Simulation summary

formula  space group  method  remark  energy of formation [eV per atom]
K2CdSiS4  #121  DFT-r2SCAN  -  -1.2
W3Ge  Pm-3n  SevenNet-l3i5 (machine-learned potential)  -  0.1
Sn3STe5  R3  DFT (LDA)  doubtful: it includes the strain energy of another functional's geometry  -0.1
GaAlAsBi  #156  DFT (LDA)  -  -0.1
BaNi2As2  #164  DFT-r2SCAN  -  -0.6
Ga3Al2P3As2  #44  MACE-MPA-0 (machine-learned potential)  -  -0.5
TaV2N  #12  vdW-DF3-opt1  -  -0.9
Au2GeTe3  #44  DFT-HSE06  -  -0.1
SrCaC4N4S4  C2  DFT-PBEsol  -  -0.4
CaTi2Ir2  #139  DFT-r2SCAN  -  -0.8
TiNb2Mo  #216  RPA@r2SCAN  -  0.0
InAl2SbAs2  #156  TM  -  -0.2
HgBe3S2Te2  #8  DFT-HSE06  -  -0.6
chalcopyrite MgSnAs2  #122  DFT-PBEsol  -  -0.3
Zn5S2Te3  #119  DFT-PBEsol  -  -0.5
Al5P2Sb3  I-4m2  DFT (LDA)  -  -0.3
Ga4AlPAs4  #160  DFT-r2SCAN  -  -0.5
La2ZnGa  P4/mmm  WC  -  -0.4
Rb2KI3  P-3m1  PET-MAD-S 1.6 (machine-learned potential)  -  -1.9
TiAu4  #87  DFT-r2SCAN  -  -0.3
CoFeSb  P4/nmm  DFT-HSE06  -  -0.2
MgPb2S2Se  I4/mmm  DFT-HSE06  -  -0.8
TaZr2Mo5  #139  DFT-HSE06  -  0.0
VGeBi  #107  SCAN  -  0.2
Hf6TaNbAl4  C2/m  PET-OMAD-S (machine-learned potential)  -  -0.3
RuRhP  F-43m  DFT-PBEsol  -  -0.6
FeGe3Se2Te2  #8  DFT (LDA)  not the ground state; doubtful: it includes the strain energy of another functional's geometry  0.0
Ti6LiZn2Sn3  C2/m  rev-vdW-DF2  doubtful: it includes the strain energy of another functional's geometry  -0.3
HfGeO4  #119  DFT-PBEsol  -  -2.5
Mg3Zn2O5  #166  GAM  -  -1.8
Ta2Re2S7Se  P3m1  r2SCAN-L  doubtful: it includes the strain energy of another functional's geometry  -0.8
HfInSeS  #160  DFT-PBEsol  -  -1.0